Relaxed structures from a DFT study of an N vacancy near the interface of Al2O3 on Al0.25Ga0.75N(0001)

They can include metastable forms and reference structures, such as a clean host or a free molecule. Learned potentials proposed many of the starting structures, and made any amorphous part.

A periodic cell (Al142Ga112H8N149O158, charge +1), relaxed in HSE06:
569
Lattice="11.037 11.47 0 -11.92 11.47 0 -0.3357 -0.4538 23.5157" pbc="T T T"
N -8.432 12.356 0.019
N 3.046 12.358 0.018
N 5.131 14.651 0.05
N 2.528 3.998 0.12
N -0.534 4.795 0.115
N -3.641 5.496 0.076
N 0.799 10.094 0.069
N -6.346 14.649 0.05
N 2.084 15.47 0.12
N -0.973 16.265 0.116
N -4.08 16.965 0.075
N 0.357 21.563 0.068
N 0.353 1.684 0.207
N 4.71 6.29 0.207
N -4.562 8.594 0.191
N 6.917 8.595 0.192
N -0.088 13.154 0.206
N -3.199 13.869 0.158
N 8.278 13.87 0.159
N 4.265 17.762 0.209
N 1.732 7.083 0.304
N -1.443 7.845 0.333
N -7.536 9.33 0.256
N 3.945 9.332 0.255
N -2.368 10.923 0.332
N 9.11 10.924 0.331
N -5.389 11.634 0.323
N 6.09 11.636 0.323
N 1.289 18.553 0.285
N -1.884 19.315 0.33
Ga -1.008 3.004 0.749
Al -6.75 12.928 0.728
Al 4.728 12.932 0.728
Ga -9.74 13.645 0.721
Ga 1.738 13.653 0.723
Ga -4.574 15.189 0.687
Ga 6.9 15.189 0.688
Ga 1.214 5.242 0.782
Ga -1.916 5.999 0.803
Ga -4.948 6.765 0.781
Al 3.498 7.58 0.83
Ga 0.341 8.364 0.837
Ga -8.916 10.624 0.76
Ga 2.564 10.63 0.754
Ga -0.529 11.346 0.806
Ga -1.448 14.48 0.752
Ga -7.6 15.932 0.762
Ga 3.873 15.936 0.768
Ga 0.776 16.726 0.803
Ga -2.351 17.471 0.808
Ga -5.38 18.235 0.778
Al 3.04 19.045 0.848
Ga -0.968 22.809 0.808
Ga -2.821 9.097 0.898
Ga 8.665 9.095 0.899
Al -5.82 9.837 0.862
Al 5.664 9.84 0.859
Al -3.642 12.191 0.882
Al 7.838 12.19 0.883
Ga -0.09 19.824 0.853
N -0.967 2.974 2.708
N 4.308 4.492 2.727
N -4.962 6.8 2.738
N 6.514 6.8 2.738
N 3.4 7.564 2.737
N 5.652 9.892 2.749
N -8.934 10.671 2.723
N 2.545 10.669 2.721
N -6.756 12.865 2.676
N 4.723 12.864 2.675
N -9.773 13.644 2.703
N 1.705 13.64 2.701
N -1.411 14.44 2.708
N -4.529 15.197 2.691
N 6.95 15.197 2.691
N 3.867 15.962 2.729
N 2.95 19.033 2.737
N 1.234 5.303 2.767
N -1.872 6.014 2.764
N 0.387 8.307 2.807
N -2.757 9.09 2.818
N 8.717 9.092 2.817
N -5.824 9.891 2.75
N -0.535 11.369 2.753
N 10.942 11.374 2.753
N -3.684 12.152 2.762
N 7.794 12.155 2.763
N 0.791 16.773 2.759
N -2.315 17.484 2.765
N -0.055 19.779 2.796
Al 1.683 7.047 3.217
Ga 2.552 3.969 3.34
Ga 4.757 6.274 3.346
Ga -7.618 9.367 3.347
Ga 3.866 9.381 3.341
Al -5.423 11.653 3.338
Al 6.055 11.656 3.336
Al -8.483 12.401 3.335
Al 2.996 12.406 3.334
Ga -6.284 14.661 3.317
Ga 5.189 14.666 3.318
Ga 2.101 15.448 3.343
Ga 0.359 1.697 3.353
Ga -0.546 4.746 3.375
Ga -3.659 5.502 3.354
Ga -1.427 7.802 3.377
Ga -4.534 8.579 3.404
Ga 6.949 8.58 3.402
Ga 0.807 10.128 3.393
Ga -2.323 10.892 3.391
Ga 9.158 10.89 3.392
Ga -0.082 13.171 3.352
Ga -3.19 13.946 3.352
Ga 8.285 13.947 3.351
Ga -0.976 16.218 3.379
Ga -4.092 16.972 3.355
Ga 4.303 17.755 3.351
Al 1.234 18.516 3.374
Ga -1.857 19.277 3.381
Ga 0.362 21.587 3.397
N -5.402 11.649 5.24
N 6.071 11.645 5.239
N 0.309 1.728 5.312
N -2.696 2.481 5.312
N 2.536 3.999 5.295
N -0.543 4.723 5.339
N -3.668 5.545 5.311
N -6.687 6.315 5.31
N 4.768 6.318 5.306
N -1.428 7.83 5.331
N -7.642 9.39 5.298
N 3.819 9.373 5.294
N -10.658 10.13 5.343
N 0.827 10.109 5.341
N -2.307 10.836 5.345
N 9.168 10.841 5.345
N -8.522 12.376 5.255
N 2.957 12.361 5.253
N -0.132 13.185 5.312
N -3.142 13.945 5.312
N -6.283 14.687 5.277
N 5.199 14.683 5.278
N 2.097 15.445 5.297
N -0.999 16.175 5.34
N -4.122 17.015 5.31
N 1.219 18.506 5.274
N -1.891 19.308 5.333
N -4.487 8.56 5.355
N 6.98 8.562 5.354
Ga 2.089 2.191 5.949
Al -0.977 2.956 5.948
Ga -4.07 3.733 5.917
Ga 4.32 4.502 5.895
Ga -1.885 6.024 5.928
Al -4.953 6.806 5.909
Al 6.525 6.81 5.91
Ga -8.054 7.583 5.913
Ga 3.426 7.583 5.923
Al -2.748 9.089 5.932
Al 8.731 9.086 5.929
Ga -5.849 9.869 5.912
Ga 5.632 9.867 5.915
Al -8.932 10.634 5.923
Al 2.548 10.634 5.928
Ga -3.639 12.151 5.924
Ga 7.841 12.151 5.923
Ga -6.747 12.899 5.9
Ga 4.729 12.901 5.899
Ga 1.652 13.664 5.944
Al -1.42 14.427 5.945
Ga -4.508 15.203 5.916
Ga 3.873 15.977 5.889
Ga 0.776 16.724 5.948
Ga -2.321 17.496 5.919
Ga -0.098 19.798 5.935
Ga -0.093 -0.081 5.962
Ga 1.216 5.239 5.971
Ga 0.328 8.344 5.958
Ga -0.541 11.392 5.965
N 4.268 4.496 7.83
N -4.946 6.808 7.796
N 6.525 6.808 7.794
N -2.722 9.097 7.825
N 8.748 9.1 7.825
N -8.913 10.611 7.823
N 2.564 10.607 7.823
N -6.762 12.917 7.85
N 4.716 12.916 7.849
N 3.827 15.966 7.829
N -0.06 -0.047 7.918
N 2.056 2.234 7.921
N -0.98 2.91 7.856
N -4.043 3.702 7.868
N 1.251 5.235 7.923
N -1.862 6.012 7.863
N -8.048 7.624 7.866
N 3.42 7.619 7.859
N 0.352 8.31 7.884
N -5.893 9.877 7.859
N 5.579 9.875 7.857
N -0.498 11.416 7.918
N -3.636 12.174 7.882
N 7.84 12.177 7.88
N 1.615 13.697 7.921
N -1.422 14.374 7.855
N -4.485 15.171 7.867
N 0.807 16.697 7.924
N -2.306 17.483 7.86
N -0.096 19.788 7.883
Ga -6.723 6.3 8.413
Ga 4.76 6.293 8.418
Ga -4.52 8.619 8.438
Ga 6.96 8.62 8.439
Ga -6.291 14.703 8.441
Ga 5.182 14.707 8.438
Al 0.329 1.69 8.545
Al -2.733 2.45 8.458
Al 2.577 3.968 8.485
Ga -0.582 4.718 8.513
Ga -3.644 5.523 8.47
Ga 1.678 7.054 8.526
Ga -1.43 7.79 8.512
Al -7.623 9.38 8.466
Al 3.854 9.385 8.47
Ga -10.671 10.096 8.535
Ga 0.811 10.103 8.543
Ga -2.286 10.887 8.503
Ga 9.193 10.887 8.499
Ga -5.42 11.662 8.501
Ga 6.057 11.665 8.5
Ga -8.525 12.392 8.51
Ga 2.953 12.397 8.511
Al -0.112 13.161 8.543
Al -3.172 13.919 8.458
Al 2.129 15.442 8.478
Ga -1.015 16.189 8.502
Ga -4.08 16.993 8.466
Ga 1.236 18.525 8.505
Ga -1.864 19.264 8.503
N -2.701 2.473 10.339
N -6.708 6.279 10.332
N 4.766 6.281 10.332
N -3.144 13.942 10.34
N 2.651 3.984 10.389
N -3.666 5.538 10.416
N -4.538 8.7 10.37
N 6.936 8.7 10.37
N -7.624 9.416 10.363
N 3.852 9.412 10.361
N -2.262 10.883 10.446
N 9.215 10.885 10.444
N -6.318 14.743 10.374
N 5.162 14.74 10.373
N 2.21 15.45 10.388
N -4.112 17.008 10.413
N -1.859 19.231 10.449
N 0.304 1.685 10.493
N -0.601 4.701 10.476
N 1.694 7.029 10.484
N -1.414 7.76 10.452
N -10.628 10.045 10.499
N 0.85 10.041 10.5
N -5.459 11.678 10.462
N 6.019 11.676 10.46
N -8.554 12.365 10.478
N 2.925 12.361 10.477
N -0.138 13.151 10.493
N -1.046 16.17 10.472
N 1.253 18.5 10.477
Ga -4.075 3.716 10.917
Ga 1.234 5.2 10.9
Ga -4.515 15.187 10.917
Ga 0.792 16.671 10.889
Al -1.022 2.932 11.045
Al 4.384 4.563 10.989
Ga -4.975 6.868 10.96
Ga 6.505 6.869 10.961
Ga -7.982 7.599 10.969
Ga 3.498 7.599 10.979
Ga -2.732 9.109 11.004
Ga 8.748 9.108 11
Al -5.885 9.91 10.987
Al 5.594 9.909 10.988
Ga -6.797 12.985 11.028
Ga 4.682 12.984 11.027
Al -1.463 14.404 11.041
Al 3.942 16.032 10.986
Ga 2.084 2.23 11.07
Al -8.925 10.602 11.109
Al 2.554 10.602 11.111
Ga -3.639 12.161 11.056
Ga 7.841 12.159 11.055
Ga 1.643 13.702 11.067
Ga -0.101 19.725 11.143
Ga -1.942 6.012 11.177
Ga 0.339 8.257 11.154
Ga -11.979 11.286 11.183
Ga -0.501 11.287 11.186
Ga -2.383 17.482 11.17
H -3.596 12.185 12.595
H 7.877 12.19 12.594
O 1.157 4.992 12.724
O -4.869 7.352 12.722
O 6.606 7.354 12.722
O -6.144 9.908 12.726
O 5.328 9.909 12.726
O -4.584 14.834 12.747
O 6.895 14.836 12.748
O 0.714 16.462 12.717
O -7.593 7.48 12.769
O 3.882 7.479 12.775
O -2.4 8.956 12.821
O -7.183 13.496 12.844
O 4.297 13.49 12.843
O -7.18 16.234 12.751
O 4.297 16.23 12.75
O -2.845 20.43 12.82
O -1.074 2.98 12.868
O -8.884 10.789 12.905
O 2.591 10.783 12.903
O -1.515 14.448 12.866
O 1.878 2.432 12.989
O -2.47 6.112 13.007
O 0.241 7.872 13.048
O -0.236 10.723 12.987
O 1.437 13.899 12.988
O -2.915 17.583 13.003
O -0.203 19.343 13.044
O -0.678 22.199 12.988
Al -3.313 7.647 13.56
Al -6.226 14.853 13.628
Al 5.251 14.851 13.627
Al -3.755 19.119 13.558
Al 0.509 3.564 13.672
Al -6.148 8.295 13.693
Al 5.329 8.297 13.696
Al -3.163 14.319 13.749
Al 0.069 15.035 13.667
Al -2.724 2.849 13.752
Al 4 6.04 13.801
Al 0.84 6.372 13.793
Al -7.311 10.735 13.833
Al 4.163 10.738 13.836
Al 3.558 17.511 13.795
Al 0.398 17.841 13.785
Al -1.338 20.664 13.945
Al -0.898 9.192 13.951
Al -8.593 13.631 13.985
Al 2.885 13.628 13.983
Al 1.142 11.149 14.191
Al -10.335 11.152 14.191
O -0.362 5.354 14.599
O -3.223 12.747 14.621
O 8.258 12.747 14.621
O -0.805 16.823 14.594
O 1.974 17.639 14.646
O 2.416 6.168 14.651
Al -2.143 5.704 14.798
O -4.503 8.561 14.753
O 6.974 8.563 14.752
O -6.368 11.87 14.814
O 5.112 11.869 14.815
O -7.765 14.999 14.845
O 3.717 14.99 14.845
Al -2.585 17.175 14.793
O -6.366 6.78 14.91
O 5.111 6.783 14.913
O -7.226 9.306 14.865
O 4.249 9.307 14.866
O -1.877 7.6 14.989
O 2.67 12.147 14.986
O -8.812 12.154 14.991
O -2.892 15.425 15.049
O -2.323 19.07 14.986
O 0.449 0.797 15.07
O -2.449 3.955 15.052
O 0.749 9.642 15.123
O -1.994 10.194 15.115
O 9.487 10.194 15.114
O 0.006 12.264 15.069
O -5.221 14.38 15.082
O 6.262 14.379 15.08
O 0.309 21.115 15.122
Al -1.747 11.916 15.262
Al 9.734 11.916 15.263
O 0.844 3.351 15.404
Al -4.867 12.553 15.434
Al 6.614 12.551 15.434
O 0.402 14.819 15.399
O -3.95 5.852 15.533
O -4.394 17.322 15.531
Al -3.463 9.541 15.84
Al 8.018 9.541 15.837
Al -4.962 7.238 16.006
Al 6.518 7.24 16.007
Al -3.972 4.137 16.183
Al -4.413 15.609 16.181
Al -0.115 4.741 16.332
Al -0.557 16.21 16.327
Al 2.363 6.346 16.422
O -4.198 11.01 16.405
O 7.283 11.009 16.406
Al -7.397 12.22 16.353
Al 4.084 12.22 16.354
Al 1.92 17.816 16.418
Al 0.554 1.93 16.561
Al -7.445 9.027 16.554
Al 4.034 9.027 16.554
Al 0.112 13.4 16.558
Al -7.563 15.326 16.589
Al 3.915 15.324 16.588
O -8.96 8.098 16.729
O 2.52 8.098 16.732
O -1.162 1.289 16.782
O -1.726 5.689 16.822
Al 0.992 9.104 16.773
O -1.605 12.756 16.781
O -2.169 17.159 16.817
Al 0.55 20.574 16.771
O 0.747 6.141 16.868
Al -1.831 7.469 16.91
O 0.305 17.609 16.865
Al -2.272 18.939 16.908
O -3.486 8.173 16.98
O -5.761 12.801 17.033
O 5.719 12.801 17.033
O -3.929 19.643 16.978
O -8.098 13.731 17.134
O 3.381 13.729 17.134
O -6.165 7.944 17.222
O 5.313 7.944 17.224
O -5.986 15.884 17.231
O 5.493 15.882 17.23
O 3.272 5.109 17.294
O -0.669 8.772 17.304
O -7.522 10.658 17.298
O 3.956 10.657 17.299
O 2.831 16.579 17.289
O -1.112 20.244 17.302
O -0.201 3.416 17.56
O -0.644 14.883 17.555
O -2.984 3.704 17.67
O -3.426 15.173 17.668
Al -4.751 11.752 17.928
Al 6.729 11.751 17.928
Al -1.865 2.385 17.955
O -10.407 12.803 18.008
O 1.072 12.798 18.001
Al -2.306 13.855 17.953
O -9.915 9.803 18.362
O 1.564 9.801 18.364
Al -2.398 5.243 18.563
O -3.429 12.571 18.649
O 8.049 12.572 18.65
Al -2.838 16.714 18.559
Al -8.66 13.7 18.81
Al 2.82 13.703 18.811
O -1.752 7.107 18.866
Al -6.414 7.584 18.944
Al 5.065 7.584 18.945
O -2.195 18.579 18.861
Al -1.197 9.214 18.974
Al -6.032 16.015 19.049
Al 5.445 16.015 19.048
Al -1.639 20.682 18.974
O -5.575 10.704 19.088
O 5.903 10.704 19.088
Al -10.399 11.383 19.103
Al 1.081 11.384 19.101
O 2.106 3.591 19.229
Al 2.925 5.22 19.245
O -2.793 10.015 19.229
O 8.684 10.016 19.226
Al -7.395 10.567 19.212
Al 4.084 10.569 19.212
O -0.633 10.925 19.187
O 1.664 15.061 19.221
Al 2.483 16.691 19.244
O -1.075 22.396 19.185
Al 0.276 3.359 19.34
O 4.647 5.921 19.31
O -7.74 8.73 19.267
O 3.739 8.731 19.273
Al -0.166 14.833 19.338
O 4.206 17.39 19.304
O 1.68 6.563 19.362
O 1.239 18.033 19.359
O -0.927 2.063 19.486
O -0.84 4.838 19.517
Al 1.94 8.366 19.529
O -8.523 11.993 19.474
O 2.954 11.993 19.474
O -1.367 13.533 19.483
O -7.137 14.665 19.533
O 4.343 14.664 19.532
O -1.28 16.31 19.505
Al 1.498 19.836 19.527
O -3.954 5.116 19.579
Al -2.075 11.864 19.569
Al 9.403 11.862 19.569
O -4.395 16.587 19.578
Al -0.187 6.574 19.698
Al -4.372 9.604 19.73
Al 7.106 9.605 19.73
Al -0.629 18.043 19.695
O -4.993 8.015 19.815
O 6.485 8.016 19.816
O 0.113 8.43 19.961
O -0.329 19.899 19.959
O -10.34 11.123 21.022
O 1.14 11.121 21.022
O 0.541 3.522 21.226
O 3.037 5.041 21.181
O -7.499 10.528 21.194
O 3.979 10.53 21.194
O -5.214 13.469 21.232
O 6.262 13.471 21.233
O 0.099 14.995 21.222
O 2.597 16.509 21.176
O -9.438 8.586 21.348
O -2.635 11.997 21.296
O 8.841 11.997 21.296
O 2.041 8.583 21.352
O -8.516 13.67 21.434
O 2.959 13.671 21.433
Al -6.701 14.324 21.412
Al 4.775 14.327 21.415
O -6.133 16.146 21.43
O 5.342 16.148 21.432
O -2.556 3.765 21.484
Al -3.9 5.042 21.513
O -0.668 6.29 21.466
O -4.25 9.672 21.502
O 7.228 9.673 21.502
Al -8.74 11.841 21.547
Al 2.738 11.845 21.545
O -2.995 15.235 21.482
Al -4.337 16.513 21.513
O -1.113 17.757 21.46
O -3.47 6.84 21.614
O -6.664 7.556 21.606
O 4.816 7.557 21.609
O -1.46 9.195 21.637
Al 0.468 9.518 21.625
O -3.911 18.31 21.613
O -1.903 20.665 21.633
Al 0.027 20.987 21.63
Al 2.237 3.551 21.742
Al -0.897 4.464 21.698
Al 1.793 15.025 21.748
Al -1.335 15.934 21.709
Al 4.465 5.81 21.848
Al -4.864 7.99 21.757
Al 6.618 7.991 21.758
Al -3.596 13.507 21.776
Al 7.88 13.506 21.776
Al -7.816 8.921 21.903
Al 3.665 8.923 21.897
Al 4.018 17.281 21.855
Al -1.861 7.459 22.016
Al -2.739 10.394 22.025
Al 8.74 10.393 22.026
Al -2.3 18.928 22.018
H 0.01 1.206 22.703
H -0.432 12.681 22.702
H 1.366 6.656 22.8
H -5.697 11.16 22.815
H 5.784 11.163 22.815
H 0.922 18.124 22.781
